First-principles data

compound & symmetry & system & functional & remark & result \\
\hline
amorphous SiO2 with an areal fluorine density of 4.1 atoms/nm² & - & etch step (*O)SiF3 + H2O(g) → *OH + SiF3(OH)(g) (H2O breaking the last Si-O back bond; once the site has reacted with 2 HF), Si center with bond distances of 1.56, 1.57 and 1.57 Å to F and 1.60 Å to O before reaction, 1.60 Å bond cleaved, 1.45 nm² simulation cell & HSE06-D3(BJ)//r2SCAN+rVV10 & one edge is a state of the slab's back; one patch of a glass that a learned potential made; one site of one small amorphous model; the surface is metastable, as it has a lower form & computed initial thin-slab band gap including surface states 7.71 eV; highest occupied level of the slab relative to the vacuum level before reaction -9.67 eV; vacuum-aligned LUMO level of the starting slab -1.96 eV; computed energy gap Eg of the thin slab with its surface states at the transition state 7.64 eV; computed thin-slab E_gap incl. surface states after reaction and desorption of any volatile product 7.60 eV; highest occupied eigenvalue of the reacted slab, referenced to the vacuum level, with no gas-phase products present -9.44 eV \\
gas-phase proton-transfer reaction W(NH2)3Cl2 + NH3 → W(NH2)4Cl + HCl & - & - & r2SCAN-D4//ωB97X-D3(BJ) & the same calculation in ωB97M-V missed its lab check on activation energies; the saddle lies below the separated products; strong spin-orbit coupling is left out & enthalpy of activation at 298 K (doublet pathway, from separated reactants) 14.6 kJ/mol \\
tantalum metal & Im-3m & tantalum interstitial at a 71° mixed dislocation with Burgers vector b = 1/2⟨111⟩, b = 1/2⟨111⟩, line direction ⟨111⟩, slip plane (110), defect spacing of 8.5 Å along the line & DFT (PBEsol) & - & lowest-energy site to core center distance 1.7 Å; excess Voronoi volume of its most stable site in the clean dislocation core 6.5 % \\
4H-silicon carbide & P63mc & complex of a Ge-on-Si substitution and a Mg-on-Si substitution, on a hexagonal Si lattice site and a quasi-cubic Si lattice site, respectively, total spin moment 1 μB in the -1 charge state and 0 μB in the -2 charge state & DD-r2SCAN + one-dimensional multiphonon theory with HSE06 coupling & the pair isn't bound at some charges; from an extrapolated curve; other routes probably dominate; such values missed their lab check badly, and real capture can be far faster & hole capture cross-section σp at room temperature via direct multiphonon emission, defect charge q = -2 before capture 4e-17 cm² \\
unpassivated GaAs(110) surface & - & reaction Ti(NMe2)4 → Ti(NMe2)3* + NMe2* (dissociative adsorption), 1.35 nm² slab cell & r2SCAN+rVV10 & not checked against measurements & adsorption energy of the reactant before it reacts (negative values mean binding) -1.60 eV; reaction energy ΔE, separated reactants → product -1.36 eV \\
hafnium monocarbide & Fm-3m & Os diffusing by the vacancy mechanism, occupying the C lattice site, associated with a missing C atom & r2SCAN meta-GGA & - & Q_Bader(Os), lowest-energy state -1.69 e; local magnetic moment on Os in the most stable configuration 0 Bohr magnetons; ground-state relaxation volume 17.4 Å3; shortest Os-Hf distance in the lowest-energy state 2.39 Å; shortest Os-C distance in the lowest-energy state 2.76 Å \\
Ga vacancy near the Al2O3/As-terminated In0.5Ga0.5As(001) interface & - & 8.4 Å into the In0.5Ga0.5As from interface 2, the lower As-terminated (001) face of In0.5Ga0.5As against Al2O3, at a site bonded to 4 As, Fermi level at the VBM of In0.5Ga0.5As, against α-Ga & HISS & one site in one model; the defect moves or rebonds away from this site; a hybrid's energy for a metal is a doubtful reference; not checked against measurements & defect formation energy E_f for q = 0 4.01 eV \\
nickel monosilicide & Pnma & complex of substitutional Pt_Ni with off-centre O_Ni, MnP structure type, 96-site cell, separated by 3.42 Å (3.34 Å between the unrelaxed lattice sites), 1 common host neighbour(s), O with 3 Si neighbours & r2SCAN meta-GGA & not checked against measurements; may include binding to the vacancy beside O; the interaction reaches far, so further shells and periodic images may matter & E_bind (> 0 attractive, < 0 repulsive) 0.152 eV \\
amorphous Al2O3 capacitor with W(110) electrodes and 6.2 excess O atoms per nm² & - & W atom (bonded to 2 O at 2.02 to 2.10 Å and 7 W at 2.67 to 3.20 Å; bonded to the added O; in the electrode's outer plane) at interstitial O (1.3 Å outside the electrode's outer plane) in a stack & PBEsol ΔSCF on r2SCAN geometries & atoms' shifts narrowly missed their lab check; one small model of the interface; the stack has a lower, rebuilt form & W 4f7/2 BE (vs. EF, calibrated to one measured line) 31.50 eV; W 4f core-level shift relative to the mean binding energy inside the defect-free electrode 0.34 eV; initial-state part of ΔEB(W 4f) w.r.t. the mean EB of interior electrode sites with the defect absent 0.41 eV; final-state shift ΔE_final(W 4f) from the defect-free electrode-interior average -0.07 eV \\
corundum (aluminium oxide) & - & complex of a Hf-on-Al substitution and a Hf-on-Al substitution, charge +1, spin 1/2, about D3 symmetry, nucleus: Al with 6 O at 1.83 to 2.00 Å, 3.51 Å from the atom with the most spin, mean of 6 alike & HSE06 hybrid DFT & - & ²⁷Al quadrupolar coupling constant -3.50 MHz; nuclear quadrupole coupling asymmetry η 0.80; Voronoi atomic spin population ρ 0.001 electrons \\
oxygen-vacancy–fluorine complex near the interface of o-HfO2(100) grown on a-SiO2 & - & orthorhombic HfO2 side, distance to interface 1 = 0.7 Å & HSE06 hybrid DFT & one site in one model; a lower state of another sort isn't counted; not checked against measurements & binding energy (positive if bound) relative to interstitial F 4.6 Å into the orthorhombic HfO2 (Fermi level at the VBM of orthorhombic HfO2) 3.22 eV; binding energy (positive if bound) relative to interstitial F 4.6 Å into the orthorhombic HfO2 (Fermi level at mid-gap of orthorhombic HfO2) 3.22 eV \\
SiHCl3 adsorbed on the Cl-precovered Si-terminated C54-TiSi2(111) surface (10.3 Cl/nm²) & - & simulation cell of 1.36 nm² in the surface plane & rev-vdW-DF2 & the surface itself rearranges; the layer rearranges into a lower form than its reference; the layer has a lower arrangement that the search missed; may include a further rebuilding of the surface & longest Cl-Si bond length in the adsorbate 2.05 Å; Si–H bond distance in the adsorbate 1.48 Å \\
bcc Mo Σ13(431)[-111] symmetric tilt GB with Sc solute & - & solute coverage of 0.99 nm⁻² & RPBE & the same calculation in r2SCAN missed its lab check & most negative segregation energy among the sites, from the most stable site in bulk Mo (negative = attractive) -0.69 eV \\
Al3InP4 & P-43m & Ar at an interstitial site, chemically ordered alloy & r2SCAN with HSE06 band edges & the carriers may be the host's own; a lower state may be missing & zero-phonon transition energy for electron capture by the q = +2 defect 1.41 eV; E_rel (e⁻ capture at q = +2) 0.91 eV; mean phonon energy of the q → q − 1 electron-capture transition with q = +2 21 meV; lower limit of the Huang-Rhys parameter for electron capture at q = +2 42.7; classical NMP barrier (e⁻ capture, initial charge state +2) 0.07 eV \\
alpha-Ga2O3 & R-3c & W on Ga's site, charge +3 & r2SCAN meta-GGA & - & on-site IFC of W (softest axis) 38.5 eV/Å²; W self-force constant in the principal direction of intermediate stiffness 45.3 eV/Å²; maximum principal value of the onsite force-constant tensor Φii of the tungsten atom 45.3 eV/Å² \\
one extra Ni atom in a BPSG network with three B and two P to every 14 Si & - & midgap Fermi level & HSE06 on r2SCAN geometries & not checked against measurements; the glass is a bond-switching model & minimum-energy charge state q 1 e \\